DFT results

- InGaZnO4 glass, reaction In-O + H2 → In-H + H-O of one molecule with one In-O bond, at one 2.2 Å bond picked for a low transition state, with the attacked In bonded to 5 O, and the leaving O to 2 Zn and 2 In at angles of 103°, 104° and 105° to the bond, in the product: r²SCAN+rVV10 (remark: a learned potential made the glass; other bonds change too; reducing the cations instead may be far more favourable) Bader effective charge of the In being attacked 1.80 e, leaving O Bader charge -1.27 e, q_Bader(attacking H of the molecule) -0.41 e, AIM charge on the hydrogen atom being transferred 0.62 e